Simulation summary

* Hf3Zn2In (space group P4/mmm), -0.5% uniaxial strain along [001]: WC computed E_gap 0.00 eV